Simulation summary

Crystal & Space group & Functional & Result \\
\hline
Nb$_2$Mo$_4$Zn$_3$C$_3$ & C2/c, No. 15 & r²SCAN & distance between the nearest molybdenum and carbon atoms 2.07 Å; distance between the nearest niobium and carbon atoms 2.19 Å; closest Zn–Zn contact distance 2.64 Å \\
NbWS$_4$ & Pm, No. 6 & r2SCAN+rVV10 & ε$_2$ at 0.5 eV excluding the intraband (Drude) term 21; ε$_2$ at 0.75 eV excluding the intraband (Drude) term 10; ε$_2$ at 1 eV excluding the intraband (Drude) term 1.7; ε$_2$ at 1.25 eV excluding the intraband (Drude) term 0.61; ε$_2$ at 1.5 eV excluding the intraband (Drude) term 0.32; ε$_2$ at 2 eV excluding the intraband (Drude) term 0.58 \\
NiIn$_2$ & Fm$\bar{3}$m, No. 225 & r²SCAN & cell volume per atom 20 Å³/atom \\
C18H6Mg3O12 & R-3 & r2SCAN+rVV10 & calculated energy gap 3.5 eV \\
Y$_2$Ni$_3$PtGe$_4$ & P$\bar{4}$m2, No. 115 & r²SCAN & J$_s$ 0.056 T; spin polarization P at the Fermi energy -7 % \\
Sr$_3$Pd$_3$Ga$_8$ & Immm, No. 71 & r²SCAN & average partial charge on strontium by Bader partitioning 1.35 e; average partial charge on palladium by Bader partitioning -0.78 e; average partial charge on gallium by Bader partitioning -0.22 e \\
FeAuO & Cm & r²SCAN & average partial charge on iron by Bader partitioning 1.38 e; average partial charge on gold by Bader partitioning -0.16 e; average partial charge on oxygen by Bader partitioning -1.22 e \\
YAc3P2N6 & P-3m1 & r²SCAN & hole effective mass m$_h$* in the (001) plane 2.0 m_0; m$_h$* (∥ c) 1.1 m_0 \\
Na2ThTe3 & C2/m & r2SCAN+rVV10 & Th 6d orbital occupancy per atom 2.4; Th 5f orbital occupancy per atom 0.6; DOS-weighted average of E − E$_{VBM}$ over occupied Th 5f states -0.67 eV; Te 5s orbital occupancy per atom 1.7; DOS-weighted average of E − E$_{VBM}$ over occupied Te 5s states -9.68 eV; Te 5p orbital occupancy per atom 4.7 \\
Cu$_3$Ag & Cmmm, No. 65 & r²SCAN & CIELAB lightness L* 86; CIELAB a* 2; CIE b* 9; C* value in CIELAB color space 9 \\
K$_2$PdRh$_2$O$_6$ & C2/m, No. 12 & r2SCAN shifted to the HSE06 gap & n(0) 2.45; ε$_{inf}$ 6.01; RI at 589 nm 2.83; long-wavelength birefringence 0.574; birefringence Δn at 589 nm 0.916; direct-transition absorption onset at α = 1 × 10⁴ cm⁻¹ 2.46 eV \\
Ba$_2$PbTe$_3$ & Immm, No. 71 & r2SCAN+rVV10 & average volume of barium atoms by Bader partitioning 29.2 Å^3; average volume of lead atoms by Bader partitioning 29.8 Å^3; average volume of tellurium atoms by Bader partitioning 51.1 Å^3 \\
Sc$_4$CoRu$_2$In & R$\bar{3}$m, No. 166 & r²SCAN & product of resistivity and electron mean free path along the least favourable axis 35.3 ×10⁻¹⁶ Ω m² \\
Ti$_2$Pd$_9$Sb & P4/mmm, No. 123 & r²SCAN & ε$_2$ at 3 eV excluding the intraband (Drude) term 23; ε$_2$ at 5 eV excluding the intraband (Drude) term 6.5 \\
Sc2CuGa3 & Pmm2 & r²SCAN & free-carrier plasma energy without interband screening 4.55 eV; minimum Drude plasma frequency over polarization directions 3.90 eV; lowest plasmon energy ħω_pl 14.41 eV; −ε′/ε″ (633 nm) 0.02; percentage of solar radiation absorbed by an opaque slab 45 %; daylight transmission at 10 nm thickness 28 % \\
MgNi(TeO$_3$)$_2$ & C2/c, No. 15 & r2SCAN+U shifted to the HSE06 gap & direct-transition absorption onset at α = 1 × 10⁴ cm⁻¹ 4.07 eV; calculated absorption onset energy minus bandgap 0.26 eV; direct-transition absorption onset at α = 10 × 10⁴ cm⁻¹ 4.38 eV; α at 589 nm (direct transitions only) 0.00 per μm; ideal solar cell efficiency for a 0.5 μm thick absorber with direct absorption only 0.0 % \\